Calculated properties

Crystal  Symmetry  Theory  Remark  Enthalpy of mixing ΔH_mix from the Pnma end members YGaO3 and YAlO3 [meV/atom]
GaAl3Y4O12  #2  DFT-LDA  doubtful: it includes the strain energy of another functional's geometry  5.547